monoclinic potassium niobium sulfide K₃Nb₂S₁₁ [#15] by r²SCAN+rVV10 shifted to the HSE06 gap -> refractive index at long wavelengths 2.33, electronic permittivity 5.43, refractive index at 589 nm 2.56, birefringence at long wavelengths 0.107, birefringence at 589 nm 0.207, onset of direct absorption at 1 per μm 2.35 eV
CeTi2O5 [P-1] by r²SCAN+U shifted to the HSE06 gap -> refractive index at long wavelengths 2.36, electronic permittivity 5.58, refractive index at 589 nm 2.14, birefringence at long wavelengths 0.510, birefringence at 589 nm 0.655, onset of direct absorption at 1 per μm 0.89 eV